Calculated properties

Q: What does r2SCAN+U give for Cd4CrPaO8 (cadmium chromium protactinium oxide) (space group R3m)?
A: The in-plane (ab) electron effective mass is 0.45 m_0 and the conduction-band effective mass along c is 0.44 m_0.

Task: estimate the r2SCAN+rVV10 result for Li2HgPuCl8 (lithium mercury plutonium chloride) (space group P2/m).
Answer: magnetization M 0.33 μB per atom